When tungsten substituting for indium in ZnInGaO₄ (No. 160) (ordered model, charge +2, 1 unpaired electron, no free-carrier scattering, 1e20 defects/cm³, averaged over directions) is calculated with HSE06 (partly with r²SCAN force constants) + T-matrix and Boltzmann transport (remark: the same calculation in r2SCAN missed its lab check on dopants that give free carriers; the defect's scattering is probably a little low; leaves out scattering by the defect's spin or reorientation; the change in the bonds probably reaches beyond the atoms calculated; the real, disordered material conducts heat much less well; probably a little high, from the phonon mesh), the κL reduction at 300 K is 22 % and the additional thermal resistivity at 300 K is 12 m K/kW.
We ran PBEsol (partly with r²SCAN force constants) + T-matrix and Boltzmann transport on K on C's site in 4H-SiC (P63mc) (4H polytype, hexagonal (h) C site, charge +1, 2 unpaired electrons, no free-carrier scattering, 1e20 defects/cm³, averaged over directions) (remark: the same calculation in r2SCAN missed its lab check on dopants that give free carriers; the defect's scattering is probably a little low; leaves out scattering by the defect's spin or reorientation; from a small supercell, whose images affect the defect strongly; sensitive to a small gap between the defect's levels) and found that its κL reduction at 300 K is 67 % and its additional thermal resistivity at 300 K is 4.7 m K/kW.
We ran r²SCAN + T-matrix and Boltzmann transport on sodium substituting for aluminum in AlSb (No. 216) (charge -2, no free-carrier scattering, 1e20 defects/cm³) (remark: this method missed its lab check on dopants that give free carriers; the defect's scattering is probably a little low) and found that its κL reduction at 300 K is 73 % and its additional thermal resistivity at 300 K is 43 m K/kW.
When Ni on In's site in zinc-blende InP (F-43m) (charge -1, 2 unpaired electrons, no free-carrier scattering, 1e20 defects/cm³) is calculated with r²SCAN + T-matrix and Boltzmann transport (remark: this method missed its lab check on dopants that give free carriers; the defect's scattering is probably a little low; leaves out scattering by the defect's spin or reorientation), the κL reduction at 300 K is 73 % and the additional thermal resistivity at 300 K is 42 m K/kW.
When C on O's site in wurtzite ZnO (P63mc) (charge +4, C relaxed off the site, like an interstitial beside a vacancy, no free-carrier scattering, 1e20 defects/cm³, averaged over directions) is calculated with r²SCAN + T-matrix and Boltzmann transport (remark: this method missed its lab check on dopants that give free carriers; the defect's scattering is probably a little low; rough, as an atom is too loosely held to be harmonic), the κL reduction at 300 K is 72 % and the additional thermal resistivity at 300 K is 53 m K/kW.
When K on Si's site in β-Si3N4 (P63/m) (charge -3, K relaxed off the site, like an interstitial beside a vacancy, no free-carrier scattering, 1e20 defects/cm³, averaged over directions) is calculated with PBEsol (partly with r²SCAN force constants) + T-matrix and Boltzmann transport (remark: the same calculation in r2SCAN missed its lab check on dopants that give free carriers; the defect's scattering is probably a little low; this method makes the pure crystal's conductivity far too high; a defect's relative effect may be much too large; rough, as a distortion around the defect is nearly unstable), the κL reduction at 300 K is 61 %.
When arsenic substituting for oxygen in m-HfO₂ (threefold O site, charge +5, As relaxed off the site, like an interstitial beside a vacancy, no free-carrier scattering, 1e20 defects/cm³, averaged over directions) is calculated with r²SCAN + T-matrix and Boltzmann transport (remark: this method missed its lab check on dopants that give free carriers; the defect's scattering is probably a little low; the host's anharmonic force constants fit less well than usual), the κL reduction at 300 K is 36 % and the additional thermal resistivity at 300 K is 42 m K/kW.
When As on O's site in bixbyite In2O3 (Ia-3) (charge +3, As relaxed off the site, like an interstitial beside a vacancy, no free-carrier scattering, 1e20 defects/cm³) is calculated with PBEsol (partly with r²SCAN force constants) + T-matrix and Boltzmann transport (remark: the same calculation in r2SCAN missed its lab check on dopants that give free carriers; the defect's scattering is probably a little low), the κL reduction at 300 K is 46 % and the additional thermal resistivity at 300 K is 65 m K/kW.
We ran r²SCAN + T-matrix and Boltzmann transport on phosphorus substituting for beryllium in wurtzite BeO (charge +1, no free-carrier scattering, 1e20 defects/cm³, averaged over directions) (remark: this method missed its lab check on dopants that give free carriers; the defect's scattering is probably a little low) and found that its κL reduction at 300 K is 68 % and its additional thermal resistivity at 300 K is 5.9 m K/kW.
When substitutional bismuth in diamond (C) (neutral, 1 unpaired electron, 1e20 defects/cm³) is calculated with r²SCAN + T-matrix and Boltzmann transport (remark: this method missed its lab check; leaves out scattering by the defect's spin or reorientation), the κL reduction at 300 K is 85 % and the additional thermal resistivity at 300 K is 2.4 m K/kW.
We ran HSE06 (partly with r²SCAN force constants) + T-matrix and Boltzmann transport on hydrogen substituting for selenium in cubic ZnSe (charge +1, H relaxed off the site, no free-carrier scattering, 1e20 defects/cm³) (remark: the same calculation in r2SCAN missed its lab check on dopants that give free carriers; the defect's scattering is probably a little low) and found that its κL reduction at 300 K is 46 % and its additional thermal resistivity at 300 K is 49 m K/kW.
We ran r²SCAN + T-matrix and Boltzmann transport on interstitial As in beta-Ga2O3 (C2/m) (charge +5, no free-carrier scattering, 1e20 defects/cm³, averaged over directions) (remark: this method missed its lab check on dopants that give free carriers; the defect's scattering is probably a little low; probably a little high, from the phonon mesh) and found that its κL reduction at 300 K is 38 % and its additional thermal resistivity at 300 K is 33 m K/kW.
We ran r²SCAN + T-matrix and Boltzmann transport on C on N's site in wurtzite InN (P63mc) (neutral, 1 unpaired electron, 1e20 defects/cm³, averaged over directions) (remark: this method missed its lab check; leaves out scattering by the defect's spin or reorientation; rough, as its electronic state depends on the k-points; sensitive to a small gap between the defect's levels) and found that its κL reduction at 300 K is 52 % and its additional thermal resistivity at 300 K is 9.2 m K/kW.
We ran r²SCAN + T-matrix and Boltzmann transport on Au on Ge's site in zinc-blende GeSi (F-43m) (ordered model, charge +1, no free-carrier scattering, 1e20 defects/cm³) (remark: this method missed its lab check on dopants that give free carriers; rough, as its electronic state depends on the k-points; the real, disordered material conducts heat much less well) and found that its κL reduction at 300 K is 84 % and its additional thermal resistivity at 300 K is 42 m K/kW.
When substitutional tellurium in diamond-cubic Ge (No. 227) (charge +1, 1 unpaired electron, no free-carrier scattering, 1e20 defects/cm³) is calculated with HSE06 (partly with r²SCAN force constants) + T-matrix and Boltzmann transport (remark: the same calculation in r2SCAN missed its lab check on dopants that give free carriers; leaves out scattering by the defect's spin or reorientation; from a small supercell, whose images affect the defect strongly), the κL reduction at 300 K is 39 % and the additional thermal resistivity at 300 K is 9.8 m K/kW.